| formula | space group | case | method | remark | result |
|---|---|---|---|---|---|
| a CuInP2S6-type monolayer of CuInP2S6 | - | relaxed from a polar start, dipole pointing up | HSE06 on r²SCAN+rVV10 geometries | not checked against measurements; another form is lower than the polar one | valence band maximum at the K point with respect to the top-surface vacuum level -6.535 eV; E_CBM(Γ) − E_vac (top side) -3.692 eV |
| α-aluminum(III) oxide | R-3c | Hᵢ-La_Al associate, charge -1, C1 symmetry, local vibrational mode: the highest of 3 | RPBE at r²SCAN's lattice | - | harmonic wavenumber for a supercell of 80 lattice sites with single-k-point sampling 1997 cm^-1 |
| pair of neutral B and Lu atoms in vacuum | - | lowest electronic state found, relative to the separated-atom limit | scalar-relativistic PBE0 | not checked against measurements | E_int at R = 1 Å 38.74 eV; E_int at R = 1.1 Å 23.45 eV; E_int at R = 1.2 Å 14.43 eV; E_int at R = 1.3 Å 8.991 eV; E_int at R = 1.4 Å 5.550 eV; E_int at R = 1.5 Å 3.280 eV |
| Mg-Ti co-doped wurtzite AlN with 16.7% Mg and 16.7% Ti on the cation sites | - | (0001) film, equibiaxial strain +1%, one SQS realization, cell contents Al₃₂Mg₈Ti₈N₄₈ | LDA | the same calculation in r2SCAN+rVV10 missed its lab check | electronic dielectric constant in the basal plane 5.37; high-frequency dielectric constant parallel to the c axis 5.78 |